{"formula": "the reaction Rh(EtCp)(chd)* → Rh(cyclo[CH2CHCHCHCHCH])(EtCp)* + H* on Rh(100)", "case": "chd: 1,3-cyclohexadiene", "xc": "RPBE//rev-vdW-DF2", "remark": "a lower path, on which other bonds change too, may exist", "apparent activation barrier, referenced to the gas-phase reactant [eV]": 1.05}
{"formula": "*MoF6 → *MoF5 + *F on CH3*-precovered Mo(321), 5.4 CH3* nm⁻²", "case": "1.11 nm² surface supercell", "xc": "optB88-vdW//rev-vdW-DF2", "remark": "the same calculation in rev-vdW-DF2 missed its lab check on clean surfaces' barriers; further bonds break past the saddle", "apparent activation barrier, referenced to the gas-phase reactant [eV]": -3.60}
{"formula": "dissociation of adsorbed SiH3OC(CH3)(CHC(CH3)(O)) into acac* and SiH3* on Ir(100)", "case": "acac: acetylacetonate", "xc": "r2SCAN+rVV10//rev-vdW-DF2", "remark": "the same calculation in rev-vdW-DF2 missed its lab check; the path may rise further; it probably has a faster way to split; only an estimate, as no saddle converged; a reactant or product has no intact minimum; further bonds break past the saddle", "apparent activation barrier, referenced to the gas-phase reactant [eV]": -2.51}
{"formula": "reaction Ru(Me-amd)2(CO)2* → Ru(Me-amd)2(CO)* + CO* on Ru(0001) precovered with 13.2 Al per nm²", "case": "1.59 nm² cell, Me-amd: N,N'-dimethylacetamidinate", "xc": "RPBE//rev-vdW-DF2", "remark": "the surface itself rearranges; the search may have missed a lower arrangement of the layer", "apparent activation barrier, referenced to the gas-phase reactant [eV]": 3.02}
{"formula": "reaction CH4* → CH3* + H* on Ru/Si-terminated CsCl-type RuSi(110) precovered with 8.2 CH3 per nm²", "case": "0.97 nm² surface supercell", "xc": "optB88-vdW//rev-vdW-DF2", "remark": "the same calculation in rev-vdW-DF2 missed its lab check on clean surfaces' barriers; the barrier may be too high, as the path starts above the reactants' lowest state; the surface itself rearranges; the layer rearranges into a higher form than its reference, and a lower one may exist", "apparent activation barrier, referenced to the gas-phase reactant [eV]": 1.84, "transition-state destabilisation relative to the clean surface, both energies referenced to the gas (positive = less stable) [eV]": 0.88}
{"formula": "reaction Ti(CH3CH(CH3)O)4* → Ti(CH3CH(CH3)O)3(CH3C(CH3)O)* + H* on Si-terminated C54-TiSi2(111) precovered with 17.6 Ti per nm²", "case": "1.82 nm² surface supercell", "xc": "RPBE//rev-vdW-DF2", "remark": "the surface itself rearranges; only an estimate, as no saddle converged", "apparent activation barrier, referenced to the gas-phase reactant [eV]": -1.53, "transition-state destabilisation relative to the clean surface, both energies referenced to the gas (positive = less stable) [eV]": -3.48}
{"formula": "the reaction NbH3Cp2* → NbH2Cp2* + H* on Si-terminated NbSi2(10-12) precovered with 4.9 I per nm²", "case": "2.05 nm² cell", "xc": "optB88-vdW//rev-vdW-DF2", "remark": "the same calculation in rev-vdW-DF2 missed its lab check on clean surfaces' barriers; the surface itself rearranges; any barrier to entering the layer is left out", "apparent activation barrier, referenced to the gas-phase reactant [eV]": -0.58}
{"formula": "surface reaction SiH3Cl* → SiH2Cl* + H* on silicon-terminated tetragonal MoSi2(112) precovered with 9.7 CO/nm²", "case": "1.24 nm² surface supercell", "xc": "RPBE//rev-vdW-DF2", "remark": "the layer has a lower arrangement that the search missed; the surface itself rearranges; counts from the reactant's rearranged layer; the top may be too high, as its layer is in a higher form than the reactant's; may include a further rebuilding of the surface; the top lies below the separated reactants or products", "apparent activation barrier, referenced to the gas-phase reactant [eV]": 2.01, "transition-state destabilisation relative to the clean surface, both energies referenced to the gas (positive = less stable) [eV]": 1.53}
{"formula": "Cl loss from AlCl3* to give AlCl2* and Cl* on the Al-terminated (110) facet of Al3Ta already carrying 5.7 I adatoms per nm²", "case": "1.4 nm² surface supercell", "xc": "optB88-vdW//rev-vdW-DF2", "remark": "the same calculation in rev-vdW-DF2 missed its lab check on clean surfaces' barriers; any barrier to entering the layer is left out", "apparent activation barrier, referenced to the gas-phase reactant [eV]": -0.63}
{"formula": "reaction SiHCl3* → SiCl3* + H* on Si-terminated PtSi(011) (axes b < a < c) precovered with 17.7 Pt per nm²", "case": "1.58 nm² surface supercell", "xc": "rev-vdW-DF2", "remark": "this method missed its lab check on clean surfaces' barriers; the saddle is mainly another motion than the bond's breaking", "apparent activation barrier, referenced to the gas-phase reactant [eV]": -0.63}
{"formula": "reaction SiH3N(CH3)2* → N(CH3)2* + SiH3* on Si-terminated IrSi(011) (axes b < a < c) precovered with 2.5 CH2CHCH2 per nm²", "case": "1.57 nm² surface supercell", "xc": "rev-vdW-DF2", "remark": "this method missed its lab check on clean surfaces' barriers; the layer rearranges into a higher form than its reference, and a lower one may exist; the path may rise further; any barrier to entering the layer is left out; only an estimate, as no saddle converged", "apparent activation barrier, referenced to the gas-phase reactant [eV]": -0.07}